Simulation summary

* TlAg2AlSe4 (I-4): perturbation theory for the dielectric response (r²SCAN) electronic dielectric constant used for the polaron calculation 9.61
* thallium hexafluorogermanate (Fm-3m): perturbation theory for the dielectric response (r²SCAN) electronic dielectric constant used for the polaron calculation 2.69
* Y2Se2S (Cmcm): perturbation theory for the dielectric response (r²SCAN) electronic dielectric constant used for the polaron calculation 7.39
* K2ZnSn2Se6 (P4/ncc): perturbation theory for the dielectric response (r²SCAN) electronic dielectric constant used for the polaron calculation 5.39
* FrGeCl3 (Cmc21): perturbation theory for the dielectric response (r²SCAN) electronic dielectric constant used for the polaron calculation 3.86